Formula  Space group  Theory  Resistivity ρ at 300 K [μΩ·cm]
W₃NbC₄  Cmm2  PBEsol  16
Hf₄RhAu  P4/mmm  PBEsol  26